First-principles data

2H-GaSb by PBE → cell volume per atom 30.0 Å^3/atom
In3GaSe4 in I422, at 0.5 GPa by PET-OMat-S (machine-learned potential) → cell volume per atom 27.2 Å^3/atom